Computed values

elementary step CH$_3$N(C)CHCN(CH)CH$_3$* + O* → CH$_3$N(C)CHCN(C)CH$_3$* + OH* on Co(0001) | rev-vdW-DF2 | C-H separation at the saddle point for the dissociating bond 1.42 Å | transition-state H–O distance for the bond being formed 1.27 Å | ν‡ (magnitude of the imaginary frequency, fixed slab) 1552 1/cm | net charge on the adsorbate at the saddle point (Bader partitioning) -1.67 e | ZPE correction to the forward barrier -0.13 eV
an isolated pair of neutral F and Y atoms, lowest electronic state found, classical scattering by the repulsive part of the potential, by centre-of-mass energy | scalar-relativistic LDA (remark: not checked against measurements) | σ$_{MT}$(E = 100 eV) 2.70 Å² | σ$_{MT}$(E = 300 eV) 1.66 Å² | σ$_{MT}$(E = 1000 eV) 0.830 Å² | σ$_{MT}$(E = 3000 eV) 0.373 Å²
gaseous YCl3(PH3), name: trichloro(phosphine)yttrium | ωB97M-V without VV10//ωB97X-D3(BJ) | permanent dipole moment 3.88 D
MgPd$_5$P [No. 123], monocrystalline, zero surface specularity, mean over crystallographic orientations | RPBE + a Boltzmann size-effect model (remark: not checked against measurements; its bulk resistivity comes from a calculation that missed its lab check) | thin-film resistivity at 295 K and 5 nm thickness 32.1 micro-ohm cm | thin-film resistivity at 295 K and 10 nm thickness 22.8 micro-ohm cm | thin-film resistivity at 295 K and 20 nm thickness 17.7 micro-ohm cm | thin-film resistivity at 295 K and 50 nm thickness 14.5 micro-ohm cm
bare TiN(100), reaction MoCl5 → MoCl4* + Cl* at a full inhibitor layer of 1-hexyne (bound by BuCCH → C6H9* + ½ H2; 5.6 per nm²), 1.78 nm² cell | rev-vdW-DF2//r2SCAN+rVV10 (remark: not checked against measurements; the inhibitors move aside, over an unknown barrier) | final-state energy with products adsorbed, relative to reactants at infinite separation -2.51 eV
(100) silicon substrate, originally bare with buckled dimers in a p(2×2) pattern, that has taken up 6.8 × 10¹⁴ Cl atoms cm⁻², recoil ejection of Cl from the surface, one trajectory with 5.109 eV imparted along the outward normal to the topmost atom, Cl, held to the surface by 1 Cl-Si bond, 1.18 nm² surface cell at 0 K | r2SCAN molecular dynamics | restoring force on Cl at 10.13 fs 2.74 eV/Å | restoring force on Cl at 22.52 fs 2.40 eV/Å | restoring force on Cl at 38.03 fs 1.89 eV/Å | restoring force on Cl at 58.63 fs 1.01 eV/Å | restoring force on Cl at 82.47 fs 0.36 eV/Å
W(110)-(2×1) with 0.5 ML of O in threefold hollow sites, surface W atom (bonded to O and 10 W; 1.2 Å below the surface's top heavy atom; one of 8 alike) | r2SCAN ΔSCF on r2SCAN+rVV10 geometries (remark: its lab check passed, but had no case like this) | binding energy E$_b$ of the tungsten 4f7/2 level with respect to the Fermi energy after calibration to one experimental line 31.50 eV | W 4f7/2 binding energy shift relative to the substrate peak 0.11 eV | initial-state part of BE(W 4f7/2) − BE(substrate W 4f7/2) 0.26 eV | W 4f7/2 XPS shift due to final-state effects, measured from the substrate's own peak -0.15 eV
a-SiO$_2$, one H2O molecule, closest guest–host pair O···Si at 2.01 Å, in one cell's bottleneck centred 1.96 Å from the nearest atom of the glass without the guest | transition-state theory on r2SCAN+rVV10 (remark: this method missed its lab check on average over such films; a learned potential made the glass; may hold only below about 10^5 Pa; what the saddle joins is unconfirmed; the barrier is only a lower bound for its path; uncertain by an order of magnitude or more; a real film may be far more permeable) | log10 P at 25 °C for that cell (dilute-gas permeability P in mol/(m·s·Pa)) -19.8